Simulation summary

crystal  symmetry  case  theory  result
Hf3ZrMoWN6  R3  -  DFT (r2SCAN)  density of electronic states g(E) within roughly 0.4 eV on either side of the Fermi level 0.390 states/eV per atom
Au2S3  Fdd2  -  DFT (PBE)  calculated E_g 0.00 eV
MnFe2Ni5  C222  -  MACE-MPA-0 (machine-learned potential)  shear modulus (VRH average) 89.28 GPa; VRH Young's modulus 228.0 GPa; ν (Hill average) 0.277; polycrystalline P-wave velocity 5.892 km/s; transverse elastic wave velocity in the polycrystal 3.274 km/s; Debye temperature (elastic) 481.4 K
GeSi2  C2/m  (001) plane strained biaxially by -1.5%  PBE+rVV10L  calculated lowest direct band-gap energy E_dir 1.025 eV